Simulation summary

formula  space group  case  functional  mean bond length d_N–Si from the defect N to its 3 nearest Si atoms (64-atom host supercell, 1×1×1 k-mesh) [Å]
diamond cubic Si  Fd-3m  N on Si's site next to a vacancy of Si, charge 0, Cs symmetry  PBEsol at r2SCAN's lattice  1.839